La3ScN2O3 (Cm) by MACE-MPA-0+D3(BJ) (machine-learned potential) (remark: doubtful: the cell and its end members may not have kept one structure) → energy of mixing from La4N2O3 and Sc4N2O3 in the C2/m structure 56.95 meV/atom